Simulation summary

Si2CN4 in Aea2, Ir on Si's site
functional: DD-RSH-CAM
closest iridium–nitrogen distance, charge state -1: 1.98 Å
off-centre displacement of the Ir atom at charge -1: 0.43 Å
closest iridium–nitrogen distance, charge state -2: 2.04 Å
off-centre displacement of the Ir atom at charge -2: 0.41 Å
closest iridium–nitrogen distance, charge state -4: 1.97 Å
off-centre displacement of the Ir atom at charge -4: 1.15 Å